Simulation summary

DFT-r2SCAN predicts that MgTa₂N₃ [P6₃/mcm, No. 193] has a N(EF) including spin-orbit coupling of 0.002 per eV per atom and an E_coh with spin-orbit coupling of 6.58 eV per atom.
DFT-r2SCAN gives Lu₃NbO₇ [P1̄, No. 2] an O 2p orbital occupancy per atom of 4.9 and a centroid of the occupied O 2p PDOS (E_VBM = 0) of -2.42 eV.
r2SCAN+rVV10 gives CaLaNiSi [R3m, No. 160] a bulk modulus B0 of 34 GPa.
DFT-r2SCAN predicts that CaIrIn₅ [P4/mmm, No. 123] has a bulk modulus B0 of 68 GPa.
DFT-r2SCAN predicts that Zr₆PtBi₂ [P6̄2m, No. 189] has a N(EF) of 0.63 per eV per atom.
r2SCAN+U gives K₃LiCr₂Cl₉ [P3̄m1, No. 164] a Js of 0.23 T.
DFT-r2SCAN predicts that V3Co4Zn [P4/mmm] has a V–Co nearest-neighbor distance of 2.47 Å and a Co–Zn nearest-neighbor distance of 2.51 Å.
r2SCAN with spin–orbit coupling gives K6Na2MnW6O24·12H2O [R-3m] a MAE/V of 0.031 MJ/m³ and a magnetic anisotropy energy (MAE) of 0.17 meV per magnetic atom.
r2SCAN+rVV10 predicts that C15H16N4O2 [Cc] has a convex hull distance ΔE_hull of 177 meV atom⁻¹, a cohesive energy Ec of 4.97 eV per atom and a ρ_calc of 1.34 g cm⁻³.
DFT-r2SCAN predicts that YZnGa5 [P4/mmm] has an electric field gradient Vzz at Y of -1.71 ×10²¹ V/m² and an EFG asymmetry (Y) of 0.00.
DFT-r2SCAN gives Sc3Zr [P-6m2] a reflectivity (450 nm) of 59 %, a reflectivity (550 nm) of 55 %, a reflectivity (633 nm) of 55 % and a reflectivity (650 nm) of 54 %.
r2SCAN+rVV10 predicts that HgAsS2 [C2] has an electric field gradient Vzz at As of -18.2 ×10²¹ V/m², an EFG asymmetry (As) of 0.56, a size of the As NMR quadrupolar coupling CQ of 137 MHz and a highest NQR transition frequency for As of 71.9 MHz.